Calculations on SnZn<sub>2</sub>Se<sub>2</sub>Te [Imm2] with GGA-PBEsol yield a density of 6.650 g cm⁻³, an average nearest-neighbor distance ⟨d<sub>NN</sub>⟩ of 2.731 angstrom, a lattice parameter along the a axis of 3.977 angstrom, a lattice parameter b of 5.646 angstrom, a lattice constant c of 11.90 angstrom and an average Zn-site bond length (6 nearest neighbors) of 2.778 angstrom. Calculations on Al<sub>4</sub>N<sub>3</sub>As [P3m1] with r²SCAN+D3(BJ) (remark: doubtful: the cell may not be fully relaxed) yield a density of 2.433 g cm⁻³ and a lattice constant c of 36.61 angstrom. Calculations on MoHfO<sub>5</sub> [Cm] (Cm order with 71% unlike pairs) with GGA-PBEsol yield a density of 5.943 g cm⁻³, an average nearest-neighbor distance ⟨d<sub>NN</sub>⟩ of 1.847 angstrom, a lattice parameter along the a axis of 7.774 angstrom, a lattice parameter b of 7.641 angstrom, a lattice constant c of 6.970 angstrom and a β (conventional cell) of 106.9 degrees. With GGA-PBE, we obtain for LuVO<sub>4</sub> (lutetium orthovanadate) [P2<sub>1</sub>] a density of 6.878 g cm⁻³, an average nearest-neighbor distance ⟨d<sub>NN</sub>⟩ of 1.878 angstrom, a lattice parameter along the a axis of 5.221 angstrom, a lattice parameter b of 5.099 angstrom, a lattice constant c of 5.337 angstrom and a β (conventional cell) of 99.89 degrees. As measured, LuVO4 (zircon-type, I41/amd) has a density of 6.266 g/cm³ (single crystal, 296 K, X-ray density, single-crystal X-ray diffraction).